First-principles data

Q: What does DFT (PBEsol) give for the band of the Si-O stretch of O bonded to Hf and Si (mixed with the antisymmetric Hf-O stretch of O bonded to Hf and Si; the 3rd highest in wavenumber of 3 such; one mode per cell) at the reacting site after the step O-H* + (O)2HfCl2* → (O)3HfCl* + HCl (earlier: HfCl4 binds at O-H and loses Cl as HCl, then the grafted group loses Cl as HCl to another O-H) on amorphous SiO₂ surface carrying 4.1 × 10¹⁴ OH/cm² (cell covering 1.5 square nanometres) (remark: such values missed their lab check in r2SCAN+rVV10; one small patch, and a learned potential made the glass; the product may have lower forms)?
A: The harm. freq. is 905 1/cm.

Task: estimate the LAK on r²SCAN geometries result for an O atom (bonded to 1 In, 2 Ga and 1 Zn; 2.69 Å from the defect) at an O vacancy holding two H (charge 0; as two H on metals; the missing O was bonded to 2 In and 1 Ga; nearest metals In at 2.0 Å, Ga at 2.0 Å, In at 2.9 Å, Ga at 3.6 Å and Ga at 3.9 Å) in amorphous InGaZnO4 (remark: such values missed their lab check; a learned potential made the glass; includes a lasting rearrangement of the glass).
Answer: ¹⁷O quadrupolar coupling constant C_Q -4.18 MHz